First-principles data

otherwise H-saturated Si(001)(2×1), reaction SiCl3* + H* → SiCl2* + HCl(g) (elimination from an adsorbed fragment; the group's Cl leaves with the other site's H, and its Si atom bonds to that site) at neighbouring atoms of two dimers in one row (Ge-SiCl3 and Ge-H), 2.36 nm² surface cell
functional: transition-state theory on r2SCAN+rVV10
remark: not checked against measurements
log10[k(400 °C)/s⁻¹]: -7.1
log10[k(600 °C)/s⁻¹]: -2.3
log10[k(800 °C)/s⁻¹]: 0.7
log10[k(1000 °C)/s⁻¹]: 2.8